| crystal | space group | theory | result |
|---|---|---|---|
| BaYSe2F | P4/mmm | BEEF-vdW | elastic stiffness constant C13 14.86 GPa; elastic stiffness constant C33 135.2 GPa; elastic stiffness constant C44 18.61 GPa; Poisson's ratio (Voigt–Reuss–Hill average) 0.259; polycrystalline longitudinal sound velocity 4.404 km s⁻¹; shear sound speed (polycrystalline) 2.512 km s⁻¹ |
| MgRhCu2 | I-4m2 | PBEsol | elastic stiffness constant C13 129.1 GPa; elastic stiffness constant C33 165.7 GPa; elastic stiffness constant C44 82.41 GPa; intraband plasma frequency ω_p (isotropic average) 5.261 eV; in-plane Drude plasma frequency 5.074 eV; free-carrier plasma energy in the c direction 5.617 eV |